Calculated properties

At the r2SCAN, of the electrons alone, at long wavelengths level, PdK$_{2}$As$_{2}$ (space group Cmcm, no. 63) shows a n$_{max}$ − n$_{min}$ of 0.613 and a real part of the refractive index of 2.745.
According to r2SCAN, of the electrons alone, at long wavelengths, ZnCs4Ge3Cl12 (space group R3m) has a n$_{max}$ − n$_{min}$ of 0.033 and a real part of the refractive index of 1.932.
According to r2SCAN, of the electrons alone, at long wavelengths, Tl$_{3}$SbS$_{3}$ (space group R3m, no. 160) has a n$_{max}$ − n$_{min}$ of 0.529 and a real part of the refractive index of 3.222.
At the HSE06, of the electrons alone, at long wavelengths level, elpasolite BiNaCs$_{2}$F$_{6}$ (space group Fm$\bar{3}$m, no. 225) shows a n$_{max}$ − n$_{min}$ of 0.000 and a real part of the refractive index of 1.516.
According to r2SCAN, of the electrons alone, BiAgS$_{2}$ (space group R$\bar{3}$m, no. 166) has a n$_{max}$ − n$_{min}$ of 0.457 and a real part of the refractive index of 3.874.
At the r2SCAN, of the electrons alone, at long wavelengths level, 6H-PbI$_{2}$ (space group P3m1, no. 156) shows a n$_{max}$ − n$_{min}$ of 0.313 and a real part of the refractive index of 2.371. In experiments on PbI2 (P-3m1), the refractive index is 2.7.
At the r2SCAN, of the electrons alone, at long wavelengths level, NaCu3Te2 (space group C2/m) shows a n$_{max}$ − n$_{min}$ of 0.588.
According to r2SCAN, of the electrons alone, at long wavelengths, KSc(SO4)2 (space group P-3) has a n$_{max}$ − n$_{min}$ of 0.026 and a real part of the refractive index of 1.624. Experimentally, KSc(SO4)2 (phase not stated) has a refractive index of 1.528 (single crystal, at 589 nm, in the basal plane, crystals regarded as uniaxial positive).